DFT results

ωB97M-V//ωB97X-D3(BJ) gives gaseous TaH2Cl⁺ (cation of: chlorodihydridotantalum) a spin multiplicity of the ground state of 2. scalar-relativistic r2SCAN predicts that a pair of neutral Ti and Cu atoms in vacuum (lab energies for Cu on stationary Ti, classical scattering off the repulsive wall of the lowest electronic state found) (remark: not checked against measurements) has a nuclear stopping power per unit atomic number density at 233 eV of 362 eV Å², a nuclear stopping power per unit atomic number density at 698 eV of 660 eV Å², a nuclear stopping power per unit atomic number density at 2328 eV of 1170 eV Å² and a nuclear stopping power per unit atomic number density at 6983 eV of 1820 eV Å². rev-vdW-DF2 gives the reaction Mo((CH3)3CN)N* → Mo((CH3)3CN)* + N* on Mo/N-terminated β-Mo2N(001) a molybdenum-nitrogen distance in the activated complex (bond being broken) of 2.78 Å, a modulus of the imaginary harmonic frequency of the transition structure on a rigid slab of 65 cm⁻¹, a net adsorbate charge at the transition state from Bader analysis of -1.21 e and a ΔE_ZPE‡ for the forward reaction of -0.02 eV. transition-state theory on optB88-vdW//r2SCAN+rVV10 predicts that dicarbonyl(methylcyclopentadienyl)(nitrosyl)molybdenum adsorbed on a full inhibitor layer of acetic acid (bound by AcOH → C2H3O2* + ½ H2; 5.6 per nm²), less one molecule per cell, on clean TiN(100) (10 Pa gas pressure, 1.78 nm² cell) (remark: not checked against measurements; its electronic state is in doubt; with estimated vibrations) has a base-10 logarithm of the equilibrium fractional coverage of the intact adsorbate at 250 °C, without reactions of -3.0. rev-vdW-DF2//r2SCAN+rVV10 gives the etch step *Ga + *AsH2 + HCl(g) → *Ga-Cl + AsH3(g) (HCl turning AsH2 into AsH3; once the site has reacted with 1 HCl) on GaAs(110), with one OH on each top Ga and one H on each top As (1.35 nm² surface cell) (remark: not checked against measurements; a better way to the gas may need less; a surface atom is also pulled from its site; the surface is metastable, as it has a lower form) an E_des of the gaseous product of -0.08 eV. HSE06-D3(BJ)//r2SCAN+rVV10 gives the reaction O-H* + O-Zr(NEtMe)3* → (O)2Zr(NEtMe)2* + HNEtMe (later ligand exchange; following O-H* + Zr(NEtMe)4 → O-Zr(NEtMe)3* + HNEtMe; the grafted Zr is bonded to two O of the surface) on monoclinic ZrO2(-111) ALD starting surface with 4.5 bridging hydroxyls (OH) per nm² (1.33 nm² surface cell) (remark: not checked against measurements; other bonds change too) a reaction energy with products at infinite separation of 1.47 eV and a product desorption energy of 0.80 eV. DFT (LDA) gives polar o-Hf0.5Zr0.5O2 with 3.12% of the cations replaced by Ba and 1.56% of the O sites left vacant as compensation ((001) epitaxial film, +2% biaxial strain, alloy modeled by one Zr16Hf15BaO63 SQS) (remark: not checked against measurements) a unit-cell parameter a of 5.321 Å, a cell length b of 5.099 Å and a unit-cell parameter c of 4.976 Å. PBEsol on HSE06 geometries predicts that the (V_{O}–V_{Zr}) defect complex in HfZrO4 (space group Pc) (spin-1/2 center of approximate C1 symmetry in the -3 charge state, on the O site bonded to 1 Hf and 2 Zr (mean bond length 2.11 Å), polar o-phase, Hf and Zr ordered on alternate (001) planes) has a total spin-up minus spin-down population of the Hf atoms of 0.33 electrons, a total spin-up minus spin-down population of the O atoms of 0.36 electrons and a total spin-up minus spin-down population of the Zr atoms of 0.31 electrons. DFT (r2SCAN) predicts that ordinary-density a-SiO2 from a bond-switching model, with one extra Al atom (net charge +1, mean of per-cell minimum-energy sites) (remark: this method missed its lab check; the glass is a bond-switching model) has a nearest-neighbour distance from Al of 1.67 Å. ωB97M-V/SMD//B3LYP-D4 with 12 explicit outer waters plus a DLPNO-CCSD(T) correction found without them gives the aqueous-phase deprotonation step [Cu(C2HO4)(H2O)2] → [Cu(C2O4)(H2O)]⁻ + H2O + H⁺ (ligand, in any protonation state: oxalate) (remark: the same calculation in ωB97M-V/SMD missed its lab check; the method's mean absolute error on like measurements is 1.9 log units) a pKa value at 25 °C of 1.9. r2SCAN + T-matrix and Boltzmann transport gives Pd_{Si} in 4H-SiC (polytype 4H, Si h-site, defect charge -1, spin 2S = 3, no carrier-phonon scattering, N_def = 1×10²⁰ cm⁻³) (remark: this method missed its lab check on dopants that give free carriers; the defect's scattering is probably a little low; leaves out scattering by the defect's spin or reorientation) an average inverse relaxation time for phonon-defect scattering at 2 THz of 1.2 ns⁻¹, an average inverse relaxation time for phonon-defect scattering at 3 THz of 21 ns⁻¹, an average inverse relaxation time for phonon-defect scattering at 4 THz of 730 ns⁻¹, an average inverse relaxation time for phonon-defect scattering at 6 THz of 59 ns⁻¹, an average inverse relaxation time for phonon-defect scattering at 8 THz of 73 ns⁻¹ and an average inverse relaxation time for phonon-defect scattering at 12 THz of 98 ns⁻¹. hybrid DFT (HSE06) gives the (Al_{Si}–Au_{Si}) defect complex in Si (charge +1, spin 1/2, about Cs symmetry, nucleus: Al with 3 Si at 2.42 to 2.44 Å and 1 Au at 2.56 Å, part of the defect, 3.98 Å from the atom with the most spin) (remark: the isotropic part lacks core polarization) a ²⁷Al Fermi contact coupling A_iso of -11.8 MHz and a ²⁷Al anisotropic hyperfine constant b (A∥ = a + 2b) of 1.70 MHz. r2SCAN+rVV10 predicts that ZnEt2 adsorbed on fluorinated bixbyite In2O3(111), with 3.4 bridging F per nm² (molecular adsorption, coverage 0.56 nm⁻²) (remark: at best metastable, as a reacted form is lower in r2SCAN+rVV10; a bond of the surface opens) has a d_min(Zn_ads-In_surf) of 2.87 Å, a d_min(Zn_ads-F_surf) of 2.01 Å and a largest change in Zn–C bond distance upon adsorption of 0.084 Å. DFT-PBEsol predicts that the band of the bend of OH bonded to Si (the highest in wavenumber of 3 such; one mode per cell) at the reacting site after the step O-H* + SiMe2(NMe2)2 → O-SiMe(NMe2)2* + CH4 on α-cristobalite SiO2(101) surface with 4.9 single silanol groups per nm² (cell area 1.6 nm²) (remark: not checked against measurements; the product may have lower forms) has an out-of-plane IR intensity per cell of 74 km/mol. RPBE ΔSCF on r2SCAN+rVV10 geometries predicts that a surface Ru atom (bonded to 9 Ru, and to S of the adsorbate; 0.1 Å above the adsorbate-free surface's top heavy atom; one of 3 alike) beside adsorbed atomic S on bare Ru(0001) (coverage 0.99 per nm²) has a Ru 3d5/2 core-level binding energy (CLBE, Fermi-level reference, aligned to one measured peak) of 279.74 eV and a Ru 3d5/2 binding energy shift relative to the substrate peak of -0.26 eV. optB88-vdW//rev-vdW-DF2 predicts that the reaction Ru(cyclo[CCHCHCHCHCH])(chd)* → Ru(chd)* + cyclo[CCHCHCHCHCH]* on Ru/Si-terminated CsCl-type RuSi(110) (chd: 1,3-cyclohexadiene) (remark: the same calculation in rev-vdW-DF2 missed its lab check) has a forward barrier Ea,fwd, referenced to the adsorbed reactant of 0.76 eV.